Simulation summary

[rev-vdW-DF2] Ru(C5H5)(CO)2Cl(s), molecular crystal, space group P21/c, 4 formula units per primitive cell: density = 2.102 g/cm³, lattice constant along the unique axis = 10.431 Å, lowest optical phonon wavenumber at Γ = 22 cm-1
[DFT (PBEsol)] Sr-Ge co-doped wurtzite GaN with 8.33% Sr and 8.33% Ge on the cation sites, stress-free, one quasi-random Ga40Sr4Ge4N48 cell, single domain (remark: the same calculation in r2SCAN+rVV10 missed its lab check): piezoelectric constant d33 = 3.9 pm/V, piezoelectric constant d31 = -1.6 pm/V, piezoelectric constant d15 = -4.4 pm/V, piezoelectric constant d33,f of a clamped film (along c) = 2.95 pm/V
[LAK on r2SCAN geometries] GaAs (F-43m) with Sn on 3.7% of the Ga sites (8.1×10²⁰ cm⁻³), periodic array of neutral dopants, at the undoped r2SCAN lattice, no spin-orbit coupling (remark: not checked against measurements): shift of the valence band edge on doping (aligned at the host's cores) = -0.043 eV, spectral weight kept by the valence band edge = 100 %, share of the valence band edge on Sn = 1.1 %, shift of the conduction band edge on doping (aligned at the host's cores) = -0.101 eV, spectral weight kept by the conduction band edge = 88 %, share of the conduction band edge on Sn = 7.5 %
[r2SCAN+rVV10] vitreous HfO2, one N2 molecule, at one cell's lowest site, centred 1.87 Å from the nearest atom of the undisturbed glass, closest contact N to O 2.36 Å, at rest (remark: a learned potential made the glass; bonds of the glass change; for the intact gas, which may also react with the glass): harmonic wavenumber of the guest with the glass held still (highest mode) = 2450 cm-1, harmonic wavenumber of the guest with the glass held still (2nd highest mode) = 390 cm-1, harmonic wavenumber of the guest with the glass held still (3rd highest mode) = 340 cm-1, harmonic wavenumber of the guest with the glass held still (4th highest mode) = 270 cm-1, harmonic wavenumber of the guest with the glass held still (5th highest mode) = 240 cm-1, harmonic wavenumber of the guest with the glass held still (6th highest mode) = 160 cm-1